TaFeGa5 (P4/mmm) was studied in DFT (r2SCAN), where its reflectance at 589 nm equals 50.36 %, its real refractive index (589 nm) equals 3.411, its Im(ñ) at 589 nm equals 2.834, its real refractive index (193 nm) equals 1.580 and its Im(ñ) at 193 nm equals 3.224.
Within r²SCAN+rVV10, SnSc2Te4 (I-4m2) is found to have a m_e* of 0.47 m_0.